## Nb3W3C5 (Cm, No. 8), +1.6% [100] uniaxial strain
PW91 results
density of states within about 0.4 eV of the Fermi energy: 0.416 states/eV per atom

## TaMoC2 (C2/m)
DFT (PBEsol) results
density of states within about 0.4 eV of the Fermi energy: 0.426 states/eV per atom

## SbVS4 (P6_3/mmc, No. 194), nonmagnetic calculation
vdW-DF-cx results
density of states within about 0.4 eV of the Fermi energy: 0.648 states/eV per atom

## W2MoS9 (Cmmm, No. 65), at 1 GPa
r2SCAN meta-GGA results
density of states within about 0.4 eV of the Fermi energy: 0.546 states/eV per atom

## SnReS2Se2 (P3m1), -1% biaxial strain in the (0001) plane
DFT-LDA results
density of states within about 0.4 eV of the Fermi energy: 0.478 states/eV per atom

## Hf2ZrTi3H6 (Pm, No. 6), +2.4% [001] uniaxial strain
SCAN results
density of states within about 0.4 eV of the Fermi energy: 0.524 states/eV per atom

## Ta3SbSe10 (P4mm, No. 99)
DFT (PBE) results
density of states within about 0.4 eV of the Fermi energy: 0.408 states/eV per atom

## W3MoSi8 (C2/m, No. 12), +1.5% [010] uniaxial strain
DFT (PBEsol) results
density of states within about 0.4 eV of the Fermi energy: 0.126 states/eV per atom
strain-induced change in total energy: 3.585 meV atom⁻¹
uniaxial tensile stress (negative in compression): 5.752 GPa

## Sn2Pt3S2Se8 (P-3m1)
PBE+D3(BJ) results
density of states within about 0.4 eV of the Fermi energy: 0.201 states/eV per atom

## Ag5CuSn6 (P-3m1, No. 164)
vdW-DF-cx results
density of states within about 0.4 eV of the Fermi energy: 0.358 states/eV per atom

## Ru2CoNiSi8 (R3m)
RPBE results
density of states within about 0.4 eV of the Fermi energy: 0.363 states/eV per atom

## HgBi2 (Fmmm)
r²SCAN+rVV10 results
density of states within about 0.4 eV of the Fermi energy: 0.379 states/eV per atom

## Ti3CN2 (Fmmm, No. 69)
DFT-LDA results
density of states within about 0.4 eV of the Fermi energy: 0.343 states/eV per atom

## In3NAsSb (P3m1, No. 156), ε_biax = +1.6% in the (0001) plane, all other strains zero
DFT (PBEsol) results
density of states within about 0.4 eV of the Fermi energy: 0.153 states/eV per atom
strain-induced change in total energy: 4.864 meV atom⁻¹
average in-plane normal stress (+ tensile, − compressive): 1.824 GPa

## VSeTe (P3m1, No. 156), in the unit cell of MoSeTe
SCAN results
density of states within about 0.4 eV of the Fermi energy: 0.341 states/eV per atom
spin polarisation in the vicinity of the Fermi level: -11.45 %
max. atomic spin moment ms: 1.236 μ_B

## Ta3Co8Al (R3m, No. 160), at 10 GPa
PW91 results
density of states within about 0.4 eV of the Fermi energy: 1.296 states/eV per atom

## WSiC2 (P3m1, No. 156), 38% unlike-species pairs, P3m1 ordering
rev-vdW-DF2 results
density of states within about 0.4 eV of the Fermi energy: 0.378 states/eV per atom

## WPd (P4/mmm)
DFT (PBE) results
density of states within about 0.4 eV of the Fermi energy: 0.820 states/eV per atom
shear modulus (VRH average): 109.4 GPa
Young's modulus E in the Hill approximation: 287.3 GPa
elastic tensor component C11: 523.6 GPa
elastic tensor component C12: 75.68 GPa
elastic tensor component C13: 179.4 GPa

## CrTiCN (Cm), +2.4% biaxial strain in the (001) plane
DFT (PBEsol) results
density of states within about 0.4 eV of the Fermi energy: 0.363 states/eV per atom
max. atomic spin moment ms: 1.615 μ_B
average in-plane normal stress (+ tensile, − compressive): 13.49 GPa

## Au2CuSn3 (P-3m1, No. 164), +1.5% strain along [0001], no Poisson relaxation
DFT (PBE) results
density of states within about 0.4 eV of the Fermi energy: 0.347 states/eV per atom

## Hf3NbO8 (Pm-3m, No. 221), -1.5% isotropic strain within the (001) plane
r2SCAN meta-GGA results
remark: doubtful: the average over energy may be far from the value at the Fermi level itself, and can even change the other way
density of states within about 0.4 eV of the Fermi energy: 0.327 states/eV per atom

## W3Zr5Si6Ge2 (Pmm2, No. 25)
DFT (PBEsol) results
density of states within about 0.4 eV of the Fermi energy: 0.487 states/eV per atom

## Fe (I4/mmm, No. 139)
r²SCAN+rVV10 results
density of states within about 0.4 eV of the Fermi energy: 1.137 states/eV per atom
max. atomic spin moment ms: 2.316 μ_B
expt.: Fe (γ (fcc), Fm-3m): ordered moment 0.7 μB (for Fe, approximate, metastable γ-Fe at low temperature)

## Sb2AlP3 (Cm, No. 8)
DFT-LDA results
density of states within about 0.4 eV of the Fermi energy: 0.309 states/eV per atom

## Fe2Ta (P63/mmc)
DFT (PBE) results
density of states within about 0.4 eV of the Fermi energy: 1.302 states/eV per atom
spin polarisation in the vicinity of the Fermi level: -10.43 %
max. atomic spin moment ms: 1.348 μ_B

## WSTe (Pm, No. 6), -1% [010] uniaxial strain
DFT-LDA results
density of states within about 0.4 eV of the Fermi energy: 0.281 states/eV per atom

## Ruddlesden–Popper Sr4V3O10, ε_biax = +1% in the (001) plane, all other strains zero
DFT (PBE) results
density of states within about 0.4 eV of the Fermi energy: 0.343 states/eV per atom
spin polarisation in the vicinity of the Fermi level: 55.99 %
max. atomic spin moment ms: 0.909 μ_B
strain-induced change in total energy: 5.639 meV atom⁻¹
average in-plane normal stress (+ tensile, − compressive): 2.373 GPa

## ZrTa2C3 (C2/m), +2.25% biaxial strain in the (001) plane
revPBE results
density of states within about 0.4 eV of the Fermi energy: 0.299 states/eV per atom

## HfWNbC3 (P-3m1, No. 164), at 15 GPa
DFT (PBEsol) results
density of states within about 0.4 eV of the Fermi energy: 0.334 states/eV per atom

## HfZr2VN4 (Pmm2, No. 25), moments aligned ferromagnetically
DFT (PBEsol) results
density of states within about 0.4 eV of the Fermi energy: 0.459 states/eV per atom
spin polarisation in the vicinity of the Fermi level: 20.82 %
max. atomic spin moment ms: 1.206 μ_B

## MgCu2O3 (P4mm), at 12 GPa
DFT-LDA results
remark: doubtful
density of states within about 0.4 eV of the Fermi energy: 0.486 states/eV per atom

## HfOs2 (P63/mmc)
DFT-LDA results
density of states within about 0.4 eV of the Fermi energy: 0.876 states/eV per atom